Within HSE06, trigonal F6MoSr [#149] is found to have a theoretical band gap Eg of 2.3 eV.